formula & system & theory & remark & ΔE$_{B}$(Co 2p3/2) relative to the substrate line [eV] \\
\hline
bare Co(0001) & surface Co atom (bonded to 9 Co, and to O of the adsorbate; 0.1 Å above the adsorbate-free surface's top heavy atom; one of 2 alike) beside intact adsorbed acetone, coverage 1.19 per nm² & RPBE ΔSCF on r2SCAN+rVV10 geometries & about the mean of a spin-split line & -0.15 \\